Ag1 Au11 Nb4 (space group No. 8), far configuration / r2SCAN / D(E) averaged from about 0.4 eV below to about 0.4 eV above EF 0.521 states/eV per atom / energy of the pair relative to the two isolated defects -0.421 eV
Ag1 Cu5 P1 (space group No. 123), neutral Cu-on-P antisite, 28-atom supercell, referenced to the pure elements / GAM (remark: doubtful: it includes the strain energy of another functional's geometry) / defect formation energy 1.51 eV
Fe1 Ti2 V3 (space group No. 166), neutral Ti-on-vanadium antisite, 24-atom supercell, referenced to the pure elements / PBEsol / defect formation energy 0.47 eV
H4 La2 Te1 (space group No. 166), substitutional P impurity at the Te site, dopant: P, 14.3% / SCAN+rVV10 / net spin magnetic moment per cell 1 μB / largest atomic spin magnetic moment 0.252 μB
Ga3 Ir1 Y2 (space group No. 194) / r2SCAN+SOC / D(E) averaged from about 0.4 eV below to about 0.4 eV above EF 0.404 states/eV per atom
C5 Si4 Ti1 (space group No. 8), substitutional P impurity at the C site (site 3 of 5), dopant: P, 6.67% / r2SCAN / calculated maximum gap around the Fermi energy 1.557 eV / calculated HOMO-LUMO gap 0.000 eV
Bi3 Se2 Te1 Y6(010) surface (space group No. 12), slab thickness = 19.2 Å / r2SCAN+SOC / D(E) averaged from about 0.2 eV below to about 0.2 eV above EF 0.475 states/eV per atom
nickel metasilicate(001) surface (space group No. 15), slab thickness = 9.7 Å / r2SCAN (remark: doubtful: the cells may differ in a second way, such as a distortion that only some of them made, so their differences needn't come from the stated change) / EA 5.18 eV
Zn7Al (space group Fm-3m) / r2SCAN+SOC / D(E) averaged from about 0.4 eV below to about 0.4 eV above EF 0.294 states/eV per atom
Co1 Fe1 Rh2 Ti8 (space group No. 139) / LDA / D(E) averaged from about 0.4 eV below to about 0.4 eV above EF 0.950 states/eV per atom
Ag2 As1 O6 V1 (space group No. 2), substitutional K impurity at the Ag site (3-fold site), 1 out of 8 / PBEsol / cell parameter a 6.404 Å / lattice constant b 6.413 Å / lattice constant c 7.196 Å / doped-site bond distance d_avg, averaged over the 2 nearest neighbours 2.510 Å / relative variation of the volume per atom 1.589 %
Mg2Pt4Pd2B (space group I4/mmm) / PBEsol / C33 254.7 GPa / C44 62.01 GPa / isotropic Poisson ratio (VRH) 0.349 / aggregate compressional wave velocity VP 4.540 km/s / aggregate shear-wave velocity VS 2.188 km/s / Debye temperature from elastic constants 300.9 K
Ga2 La5(100) surface (space group No. 72), slab thickness = 7.9 Å / PBEsol / surface formation energy 1.04 J m-2
Nb2WMoSe8 (space group P3m1), neutral Nb vacancy (site 2 of 2), 36-atom cell, from the pure elements / rMS-RPBEl (remark: doubtful: it includes the strain energy of another functional's geometry) / defect formation energy 4.74 eV
Sr2As (space group I4/mmm), neutral As interstitial, 30-atom cell / HSE06 (remark: doubtful) / net spin magnetic moment per cell 1 μB
Ir3 Pt1 (space group No. 123), substitutional Fe impurity at the Pt site, 1 out of 8 / r2SCAN / ΔE_sub -0.68 eV